{"formula": "S adsorbed on clean Cu(110), coverage 11.2 nm⁻²", "case": "removal of one surface atom as Cu(g), 0.72 nm² cell", "xc": "r2SCAN+rVV10", "remark": "not checked against measurements; a rebuilt layer, which a real surface needn't reach; an upper bound", "lowest-energy removal cost among the sites examined, any ligands taken off the surface [eV]": 4.48}
{"formula": "native oxide of tungsten, modeled as amorphous WO3 with 4.1 OH per nm²", "case": "reaction [C2H3O2]* + HfCl4 → Cl* + [C2H3O2]HfCl3 at a full inhibitor layer of acetic acid (bound by AcOH + OH* → C2H3O2* + H2O; 3.4 per nm²), less one molecule per cell,, 1.46 nm² cell, gas at 10 Pa", "xc": "transition-state theory on optB88-vdW//r2SCAN+rVV10", "remark": "not checked against measurements; a structure isn't fully relaxed; from a constrained structure, not a true saddle; one patch of a glass that a learned potential made; with estimated vibrations", "log10 of the first-order rate constant for reaction of the adsorbed species, in s⁻¹, at 250 °C": 0.9}
{"formula": "gaseous LaCl3(PH3)", "case": "name: trichloro(phosphine)lanthanum", "xc": "ωB97M-V//ωB97X-D3(BJ)", "weight of Cl-centered 3p orbitals in the vertical-ionization hole orbital [%]": 82, "weight of P-centered 3p orbitals in the vertical-ionization hole orbital [%]": 11, "root-mean-square (RMS) radius of the orbital from which the electron is removed in vertical ionization [Å]": 2.8}
{"formula": "Al adatom defect in free-standing monolayer WS2 (2H phase)", "xc": "HSE06", "remark": "depends on the cell's size; not checked against measurements", "zero-charge defect formation energy, bulk fcc aluminum reservoir [eV]": 2.58}
{"formula": "CH2CCHC* → CH2CCC* + H* on Co/Si-terminated CoSi(100)", "xc": "harmonic transition-state theory on r2SCAN+rVV10//rev-vdW-DF2", "remark": "the same calculation in rev-vdW-DF2 missed its lab check on barriers; the slab's lower magnetic state isn't used", "log10(k1/s⁻¹), forward step, T = 200 °C": 2.4, "log10(k1/s⁻¹), forward step, T = 300 °C": 4.3, "log10(k1/s⁻¹), forward step, T = 400 °C": 5.6, "log10 of the reverse reaction rate per site in s⁻¹ at unit coverages and 300 °C": 8.2}
{"formula": "HF/HCl-induced Si–O scission in Si(OH)2F-OSiH3 (a cluster mimicking SiO2) in aqueous medium", "case": "3 further explicit waters, etchant at 1 mol/L, its parts already together, associative path", "xc": "PBE0-D3(BJ)/SMD//B3LYP-D4", "remark": "this method missed its lab check", "free energy of the pre-reaction complex with respect to the isolated reactants at 25 °C [kJ/mol]": 11.1, "Gibbs free energy difference ΔG at 25 °C of transition state 1 (Si-F formation accompanied by H transfer) with respect to the sum of the isolated reactants [kJ/mol]": 48.9, "ΔG for forming the first intermediate, an adduct, from the separate reactants at 25 °C [kJ/mol]": 27.4, "ΔG(separated reactants → TS2) at 25 °C (H transfer) [kJ/mol]": 34.5, "Gibbs energy ΔG of the 2nd intermediate (addition complex) relative to the infinitely separated reactants at 25 °C [kJ/mol]": 37.1, "ΔGPC relative to isolated reactants (T = 25 °C) [kJ/mol]": 4.8}
{"formula": "YAG garnet", "case": "copper interstitial", "xc": "r2SCAN with HSE06 band edges", "remark": "a lower state may be missing; a further charge may be stable", "lowest value of q among the stable charge states [e]": 0.00}
{"formula": "atomic Ir adsorbed on Ir(111) precovered with 3.9 CO per nm²", "case": "1.03 nm² cell", "xc": "optB88-vdW//rev-vdW-DF2", "remark": "the same calculation in rev-vdW-DF2 missed its lab check on clean surfaces", "formation energy against Ir(s) [eV]": 2.13, "ΔΔE_ads vs. clean surface (positive = weaker binding) [eV]": 0.40}
{"formula": "amorphous SiO2", "case": "one Ar atom", "xc": "r2SCAN+rVV10", "remark": "a learned potential made the glass", "binding energy at the deepest site in the host (free gas as zero, negative if bound, median across 5 cells) [eV]": -0.25, "ZPE-corrected solution energy at the most stable site (relative to the free gas, negative if bound, median of 5 cells) [eV]": -0.24}
{"formula": "glassy ZrO2", "case": "one Kr atom", "xc": "rev-vdW-DF2 on r2SCAN+rVV10 geometries", "remark": "not checked against measurements; a learned potential made the glass", "binding energy at the deepest site in the host (free gas as zero, negative if bound, median across 5 cells) [eV]": 2.00}
{"formula": "hydroxylated (-111) face of monoclinic-phase HfO2 bearing 2.3 terminal and 2.3 bridging OH groups per square nanometer", "case": "C atom (bonded to 2 H and 2 C; 2.0 Å above the adsorbate-free surface's top heavy atom) of intact adsorbed HexSH, coverage 0.76 per nm²", "xc": "r2SCAN on r2SCAN+rVV10 geometries", "ground-state q_Bader(C) [e]": 0.10, "Bader charge of C with the core hole (hole charge included) [e]": -1.02, "ΔN_Bader of the adsorbate (core-hole state minus ground state, overestimates charge transfer)": 0.12}
{"formula": "P substituting for Ni at the Σ9 (221)[1-10] symmetric tilt grain boundary in CsCl-type NiAl", "case": "one solute atom per 0.74 nm²", "xc": "RPBE", "remark": "not checked against measurements", "minimum segregation energy over all sites, relative to a substitutional site in bulk NiAl (negative if bound) [eV]": -1.46}
{"formula": "the gas-phase reaction TaO(OH)3 → TaO(OH)2 + OH", "xc": "PBE0-D3(BJ)", "r(Ta-O), leaving ligand, reactant geometry [Å]": 1.901, "total WMBO to the leaving ligand": 0.95, "inverse compliance constant of the breaking bond [N/m]": 401, "net Bader charge on the leaving group in the reactant [e]": -0.61, "non-ZPE-corrected dissociation energy to fragments in their unrelaxed geometries [kJ/mol]": 544}
{"formula": "β-Si3N4(0001) surface with 6.0 NH2/nm² and 6.0 NH/nm²", "case": "reaction N-AlCl2* + NH3 → N-AlCl(NH2)* + HCl (co-reactant's ligand exchange; following N-H* + AlCl3 → N-AlCl2* + HCl; the grafted Al is bonded to one N and two NH2 of the surface), 1.50 nm² cell", "xc": "transition-state theory on HSE06-D3(BJ)//r2SCAN+rVV10", "remark": "r2SCAN+rVV10 missed its lab check on barriers; the products lie above the transition state", "log10 of the rate in s⁻¹ per unoccupied site for gas-phase reactant at 1 Torr crossing the barrier at 100 °C": -3.3, "log10 of the rate in s⁻¹ per unoccupied site for gas-phase reactant at 1 Torr crossing the barrier at 200 °C": -2.1, "log10 of the rate in s⁻¹ per unoccupied site for gas-phase reactant at 1 Torr crossing the barrier at 300 °C": -1.2, "log10 of the rate in s⁻¹ per unoccupied site for gas-phase reactant at 1 Torr crossing the barrier at 400 °C": -0.7, "base-10 logarithm of the rate constant (s⁻¹) at 100 °C, with an intermediate as the initial state": 1.9, "base-10 logarithm of the rate constant (s⁻¹) at 200 °C, with an intermediate as the initial state": 4.2}
{"formula": "GaAs (F-43m) at a substitutional Te doping level of 6.9×10²⁰ cm⁻³ (As-site dopant fraction x = 3.12%)", "case": "periodic array of neutral dopants, at the undoped r2SCAN lattice, no spin-orbit coupling", "xc": "r2SCAN", "remark": "the same calculation in HSE06 missed its lab check", "computed ΔEg on doping (host-like band edges) [eV]": 0.029}
{"formula": "displacement of 2 H2O from [Sr(H2O)9]²⁺(aq) by NH2OH(aq) to form [Sr(NH2OH)(H2O)7]²⁺(aq)", "case": "ligand, in any protonation state: hydroxylamine", "xc": "r2SCAN-D4/SMD//B3LYP-D4 with no outer waters", "remark": "the same calculation in ωB97M-V/SMD missed its lab check; the method's mean absolute error on like measurements is 8.8 log units", "log K for binding at 25 °C": -0.6}
{"formula": "gaseous SbMe2Et", "xc": "PBE0-D3(BJ)", "shortest Sb-C bond length (center to ligand) [Å]": 2.157, "longest Sb–C distance from central atom to ligand [Å]": 2.167, "IAO atomic charge at the Sb center [e]": 0.72, "net atomic charge of the central antimony atom by Bader partitioning [e]": 1.06}
{"formula": "Ru_6 cluster adsorbed on Ti(0001)", "case": "lowest heaped or upright form", "xc": "PBEsol", "remark": "the program warned about an electronic state; the slab's magnetism may be an artefact", "shortest Ru-Ru distance in the cluster [Å]": 2.35, "nearest-neighbour distance to surface Ti [Å]": 2.29, "ms of the cluster (Hirshfeld, net) [μ_B]": 3.5, "binding energy of the cluster to the surface, relative to the free cluster in the same frozen geometry (positive if bound) [eV]": 14.52}
{"formula": "tetragonal lead titanate", "sg": "P4mm", "case": "tantalum interstitial", "xc": "r2SCAN", "remark": "this charge state isn't settled", "Bader charge of the Ta atom in charge state -1 [e]": 1.54}
{"formula": "gas-phase dissociative electron attachment e⁻ + ZrCl4(PMe3) → ZrCl3(PMe3)⁻ + Cl", "xc": "PBE0-D3(BJ)//ωB97X-D3(BJ)", "remark": "not checked against measurements", "thermochemical threshold at 0 K [eV]": 3.57}
{"formula": "gaseous Hf(MeCp)(NMe2)2", "case": "name: bis(dimethylamido)(methylcyclopentadienyl)hafnium", "xc": "B2GP-PLYP-D3(BJ)//ωB97X-D3(BJ)", "remark": "not checked against measurements", "VIE [eV]": 5.32, "adiabatic IE [eV]": 5.10}
{"formula": "AlH2(N(CH3)2)* → AlH2* + N(CH3)2* on Al/Ir-terminated IrAl(110)", "xc": "rev-vdW-DF2", "remark": "this method missed its lab check; a bond is so stretched that an adsorbate may be little more than its pieces", "forward barrier Ea,fwd, referenced to the adsorbed reactant [eV]": 0.98}
{"formula": "HfBr3 adsorbed on Hf/N-terminated HfN(100)", "xc": "rev-vdW-DF2", "vibrational zero-point energy change accompanying adsorption [eV]": 0.02, "net Bader charge of the adsorbate [e]": -0.58, "work function change upon adsorption at one adsorbate per 1.03 nm² [eV]": 0.73, "highest harmonic wavenumber of the adsorbate [cm^-1]": 200}
{"formula": "Ru2SrP2", "sg": "I4/mmm", "case": "r2SCAN structure", "xc": "r2SCAN+SOC + Boltzmann transport with a constant relaxation time", "remark": "the same calculation in r2SCAN missed its lab check on Hall coefficients for a constant mean free path", "weak-field ordinary Hall coefficient at 295 K with the magnetic field along the a axis [×10⁻¹⁰ m³/C]": 4.30, "ordinary Hall resistivity per unit field ρH/B at 295 K for weak B along c (negative for electron-like conduction) [×10⁻¹⁰ m³/C]": -6.59, "direction-averaged ordinary low-field Hall coefficient RH at 295 K (negative for electrons) [×10⁻¹⁰ m³/C]": 0.672}
{"formula": "amorphous In-Ga-Zn oxide (In:Ga:Zn = 1:1:2)", "case": "Zn atom (bonded to 4 O at 1.90 to 2.07 Å), defect-free, quenched sample 2", "xc": "r2SCAN with semicore states", "remark": "such values missed their lab check; a learned potential made the glass", "⁶⁷Zn quadrupole coupling constant (C_Q) [MHz]": -20.9}
{"formula": "gaseous Si(iBu)Cl3", "case": "name: trichloro(isobutyl)silane", "xc": "ωB97M-V//ωB97X-D3(BJ)", "adiabatic electron affinity Eea [eV]": 0.28}
{"formula": "cubic diamond (carbon)", "case": "nitrogen interstitial, charge 0, spin 1/2, about C2v symmetry, nucleus: C with 1 N at 1.27 Å and 2 C at 1.42 Å, with the most spin", "xc": "HSE06", "isotropic ¹³C hyperfine coupling constant [MHz]": 91.5, "b(¹³C) (where A∥ = a + 2b) [MHz]": 83.2, "atomic spin population (Voronoi partitioning) [electrons]": 0.681, "s-orbital spin population in the atom's PAW sphere [electrons]": 0.027, "atomic p spin population ρp (PAW sphere) [electrons]": 0.444}
{"formula": "otherwise hydrogen-terminated Si(111) surface", "case": "band of the Si-P stretch of PH2 bonded to Si (mixed with the motion of the slab's own bonds; one mode per cell) at the reacting site after the step PH3(g) → PH2* + H* (at two neighbouring top atoms (bare Si and bare Si)), 1.2 nm² cell", "xc": "rev-vdW-DF2", "remark": "the product may have lower forms", "average interatomic distance in the bonds that stretch [Å]": 2.289}
{"formula": "InGaZnO4 (amorphous, quench rate = 3 K/ps)", "case": "In atom (bonded to 6 O; 3.88 Å from the defect) at an O vacancy holding two H (charge +2; as one H on metal and a hydroxyl; the missing O was bonded to 2 In and 1 Zn; nearest metals In at 2.1 Å, Zn at 2.1 Å, In at 2.2 Å, Ga at 2.9 Å and Zn at 3.4 Å)", "xc": "r2SCAN", "remark": "such values missed their lab check, which had only other elements; a learned potential made the glass", "C_Q(¹¹⁵In) [MHz]": 206, "quadrupolar asymmetry parameter ηQ": 0.40}
{"formula": "rutile SnO2", "sg": "P42/mnm", "case": "N on O's site, charge -1", "xc": "r2SCAN", "remark": "such values missed their lab check", "initial-state chemical shift of the oxygen 1s binding energy for one atom 2.7 Å from the centre of the defect, referenced to the perfect lattice [eV]": -0.73, "initial-state O 1s core-level shift (CLS) in binding energy vs. pristine bulk, mean over 8 atoms 3.0 Å from the defect centre [eV]": -0.47, "initial-state O 1s core-level shift (CLS) in binding energy vs. pristine bulk, mean over 2 atoms 3.2 Å from the defect centre [eV]": -0.41, "initial-state chemical shift of the oxygen 1s binding energy for one atom 3.4 Å from the centre of the defect, referenced to the perfect lattice [eV]": -0.27}
{"formula": "W adatom on the bcc W(321) surface", "case": "ideal cut", "xc": "r2SCAN", "remark": "not checked against measurements", "Vineyard attempt frequency along [-111] [THz]": 5.8, "magnitude of the imaginary phonon frequency at the diffusion saddle point, along [-111] [THz]": 2.4}
{"formula": "porous organosilicate glass (SiCOH) with a CH3:Si ratio of 2:3 (Si27C18O45H54 model)", "case": "one Ne atom, at one cell's bottleneck, centred 2.72 Å from the nearest atom of the undisturbed glass, closest contact Ne to H 2.74 Å", "xc": "r2SCAN+rVV10", "remark": "not checked against measurements; the glass is a bond-switching model; the top is approximate, as no saddle converged", "energy barrier for permeation from the gas phase to the highest saddle point on the most favourable path through the glass [eV]": -0.04, "migration energy Em (deepest site to the peak of the lowest-barrier path across the glass) [eV]": 0.07, "ZPE-corrected minus uncorrected permeation barrier [eV]": 0.00}